First-principles data

Within r²SCAN+rVV10//rev-vdW-DF2, the NH₃* → NH₂* + H* step on the (211) facet of Ir precovered with 1.6 hfac per nm² (1.82 nm² cell, hfac: hexafluoroacetylacetonate) (remark: the same calculation in rev-vdW-DF2 missed its lab check on clean surfaces' barriers) is found to have a barrier height from the adsorbed reactant to the transition state of 1.15 eV and an activation barrier for the back reaction starting from separately adsorbed products of 1.54 eV.

Rh(acac)(CO)₂* → Rh(acac)(CO)* + CO* (acac = acetylacetonate) on Rh(211) with a preadsorbed NH layer of 7.9 per nm² (1.78 nm² cell, acac: acetylacetonate) was studied in r²SCAN+rVV10//rev-vdW-DF2 (remark: the same calculation in rev-vdW-DF2 missed its lab check on clean surfaces' barriers; the barrier may be too high, as the path starts above the reactants' lowest state; the layer rearranges into a higher form than its reference, and a lower one may exist; the slab's lower magnetic state isn't used), where its barrier height from the adsorbed reactant to the transition state equals 0.35 eV and its transition-state energy relative to the gas-phase reactant equals -1.90 eV.

RuOF₄(a) → RuF₄(a) + O(a) on the Ru(0001) surface with a preadsorbed oxygen density of 9.8 atoms/nm² (1.02 nm² cell) was studied in rev-vdW-DF2 (remark: this method missed its lab check on clean surfaces' barriers; the layer rearranges into a higher form than its reference, and a lower one may exist), where its barrier height from the adsorbed reactant to the transition state equals 0.45 eV.

Within rev-vdW-DF2, HCOOH(ads) → COOH(ads) + H(ads) on Mo(321) at a CH₂CHCH₂ precoverage of 2.7 nm⁻² (1.11 nm² cell) (remark: this method missed its lab check on clean surfaces' barriers; the barrier may be too high, as the path starts above the reactants' lowest state) is found to have a barrier height from the adsorbed reactant to the transition state of 0.59 eV, an activation barrier for the back reaction starting from separately adsorbed products of 1.12 eV and a ΔΔE_TS (covered − clean, each vs. gas phase) of 0.41 eV.